First-principles data

| compound | system | functional | remark | result |
|---|---|---|---|---|
| low quartz (SiO2) | gallium at the silicon position (Ga_Si), charge 0, spin 1/2, about C1 symmetry, nucleus: Si with 4 O at 1.60 to 1.62 Å, 4.06 Å from the atom with the most spin | HSE | HSE06, which gave the structure, may spread the hole too far; the isotropic part lacks core polarization | weakest principal silicon-29 hyperfine coupling 1.00 MHz; median-magnitude eigenvalue of A(²⁹Si) 2.07 MHz; ²⁹Si A-tensor eigenvalue of greatest magnitude 2.24 MHz |
| InGaZnO4 in a low-density amorphous state at 4.75 g/cm³ | O atom (bonded to 2 In and 1 Zn; 3.32 Å from the defect) at interstitial H (charge -1; as H on metal; nearest metals In at 1.8 Å, Ga at 2.7 Å, Zn at 2.8 Å, Ga at 3.1 Å and In at 3.3 Å) | HSE06 on r2SCAN geometries | such values missed their lab check; a learned potential made the glass; usually not the lowest form at this charge; the sign means little, as η is near 1 | C_Q(¹⁷O) 6.03 MHz |